First-principles data

Crystal  Space group  Case  Method  Remark  Result
clean TiN(100)  -  tricarbonyl(1,3-cyclohexadiene)ruthenium adsorbed on a full inhibitor layer of butylphosphonic acid (bound by BuPO3H2 → PC4H10O3* + ½ H2; 5.6 per nm²), less one molecule per cell,, 1.78 nm² cell  r2SCAN+rVV10  -  shortest H(molecule)–H(inhibitor) distance 2.18 Å; vertical distance of the precursor's Ru above the undisturbed layer's highest heavy atom 1.6 Å; Bader net charge of the adsorbate -0.01 e
neutral W atom interacting with a second neutral W atom in vacuum  -  lowest electronic state found, relative to the separate atoms  scalar-relativistic PBE0  not checked against measurements; lacks spin-orbit coupling, which matters here  interaction energy ΔE_int at 1.8 Å -1.327 eV; interaction energy ΔE_int at 2 Å -3.214 eV
initially bare Al(110), after adsorbing 4.4 O per nm²  -  reaction O(g) → O(surface), 0.90 nm² cell  rev-vdW-DF2//r2SCAN+rVV10  r2SCAN+rVV10 missed its lab check; a rebuilt layer, which a real surface needn't reach  ΔEr averaged over coverage from 0 to this value -7.54 eV
amorphous In-Zn oxide (In:Zn = 1:5)  -  O atom (bonded to 1 In and 3 Zn at 1.99 to 2.09 Å), defect-free, quenched sample 2  LAK on r2SCAN geometries  such values missed their lab check; a learned potential made the glass  ¹⁷O NMR quadrupolar coupling parameter C_Q -2.76 MHz
AlIr  Pm-3m, No. 221  freestanding 0.64-nm-thick (110)-oriented thin film, 3 atomic layers, with 7.9 N atoms/nm² adsorbed in an ordered layer on the top face, 300 K, current along [1-10]  RPBE on rescaled r2SCAN geometries  not checked against measurements  width-normalised Sharvin conductance GSh/W 5.55 G₀/nm; ballistic conductance per unit area 0.669 ×10¹⁵ S/m²; ballistic conductance per unit area normalised by its bulk value 2.08; ratio of electrical conductivity to that of the bulk for a common constant relaxation time 1.07; ballistic conductance normalized to the clean-film value in the same crystallographic direction 0.782
gaseous PMe2(OiPr)  -  -  PBE0-D3(BJ)  -  r(P-C) between the central atom and the ligand 1.828 Å; r(P-O) between the central atom and the ligand 1.653 Å; intrinsic atomic orbital charge on the central P 0.80 e; atoms-in-molecules (AIM) charge of the central P atom 1.82 e
α-cristobalite SiO₂(101) with 4.9 Q3 silanols per nm²  -  etch step (*NH)2(*O)SiF + HF(g) + HF(g) → (*NH)(*O)SiF2···*NH2 + HF(g) (HF adding across the Si-N back bond, with a second HF as the proton's relay; NH in place of two of the site's O neighbours), 1.63 nm² cell  ωB97M-V//r2SCAN+rVV10  not checked against measurements  initial-state coadsorption energy E_coads for both molecules (negative values indicate binding) -0.88 eV; reaction energy from the separated reactants to the separated products -0.29 eV; ΔE_rxn (separated reactants → separated products, most favourable site found) -0.50 eV; ΔE_rxn (separated reactants → adsorbed products, before desorption) -0.90 eV
gas-phase negative ion formation via e⁻ + GeClBr → GeBr⁻ + Cl  -  -  PBE0-D3(BJ)//ωB97X-D3(BJ)  not checked against measurements  0 K thermochemical limit for the reaction 2.62 eV
otherwise H-covered Si(110)  -  band of the rock of CH3 bonded to Si (mixed with the wag of SiH2 bonded to C and Si; the higher in wavenumber of 2 such; 2 modes per cell) at the reacting site after the step SiH3CH3(g) → SiH2CH3* + H* (at two bonded surface atoms (bare Si and bare Si)), 1.3 nm² cell  rev-vdW-DF2  the product may have lower forms  intensity-weighted mean harmonic frequency 847 cm⁻¹
polar orthorhombic (Pca21) Hf0.5Zr0.5O2 with Mg on 3.12% of the cation sites and compensating vacancies on 1.56% of the O sites  -  (001) film at 0% biaxial strain, one quasi-random Zr16Hf15MgO63 cell, single domain, axis 1 the long one and 3 along the polarization as counted from fluorite  LDA  not checked against measurements  elastic tensor component C44 84 GPa; elastic tensor component C55 88 GPa; elastic tensor component C66 125 GPa
Mg-doped wurtzite ZnO with Mg on 33.3% of cation sites  -  (0001) film at 0% biaxial strain, one quasi-random Zn32Mg16O48 cell  r2SCAN+rVV10  not checked against measurements  static dielectric constant perpendicular to c at fixed strain 7.26; low-frequency dielectric constant for E ∥ c, clamped cell 8.22
one He atom on free-standing graphene with a divacancy whose 4 rim atoms are replaced by N  -  -  RPBE-D3(0) on r2SCAN+rVV10 geometries  r2SCAN+rVV10 missed its lab check on the few such cases measured  energy of physisorption (negative if energetically favourable) -0.040 eV